Calculated properties

Crystal; Symmetry; Case; Theory; Result
AsLi2Pt; F-43m; -; DFT (r2SCAN); "lowest principal value of ρe-ph at 300 K from the r2SCAN functional 49.42 micro-ohm cm; maximum-to-minimum directional resistivity ratio from the r²SCAN functional 1.00; phonon-limited resistivity at 77 K from the Ziman formula (r2SCAN) 11.06 micro-ohm cm; r2SCAN phonon-limited TCR at 300 K 0.344 % per K; electron transport lifetime τtr at 300 K (Drude model, r2SCAN) 2.8 fs; Drude plasma frequency calculated with r2SCAN 5.91 eV"
BaBi3IO4Se; P4/nmm; (001) surface plane; DFT (r2SCAN); surface energy 0.24 J m-2